compound & space group & system & theory & remark & result \\
\hline
Hf2ZrTiO8 & C2/m & - & HSE & - & calculated band gap 4.2 eV \\
cubic strontium hexaboride (SrB6) & Pm-3m & - & PET-MAD-S 1.6 (machine-learned potential) & - & polycrystalline shear modulus in the Voigt-Reuss-Hill approximation 106.3 GPa; VRH Young's modulus 251.5 GPa; elastic constant C11 354.5 GPa; elastic constant C12 20.81 GPa; elastic constant C44 77.99 GPa; Voigt-Reuss-Hill Poisson ratio ν_VRH 0.183 \\
orthorhombic CsO2Cl & Cmcm & -1.5% biaxial strain in the (100) plane & r²SCAN0 & - & calculated band gap 5.3 eV \\
monoclinic Ga4In3P6As & Cm & - & r²SCAN & - & average volume per atom 23 A^3/atom \\
trigonal InSnAu2Co & P3m1 & spins ferromagnetic & TM & - & average volume per atom 19 A^3/atom \\
NaFe2BiO6 & R3 & no spin & GGA-PBEsol & - & average volume per atom 10 A^3/atom \\
trigonal Al3PtNi2 & P3m1 & - & HSE & - & average volume per atom 13 A^3/atom \\
rhombohedral Pb7S3SeTe3 & R3m & -4.5% biaxial strain in the (10-10) plane & GGA-PBEsol & - & average volume per atom 28 A^3/atom \\
hexagonal PbFe2La & P6_3/mmc & - & DFT-LDA & - & lowest Γ-point phonon frequency excluding acoustic modes (imaginary reported as negative) -34.33 1/cm \\
tetragonal InAlMn2N & P4/mmm & - & SCAN & doubtful & formation energy from the elements -0.2 eV per atom \\
tetragonal In4NiLa2Ge2 & I4/mmm & - & vdW-DF2 & - & average volume per atom 27 A^3/atom \\
Fr9Bi2Sb & Immm & -1.5% biaxial strain in the (010) plane & r²SCAN & - & strain energy 0.448 meV per atom; direction-averaged in-plane stress σ_ip (positive for tension) -0.087 GPa \\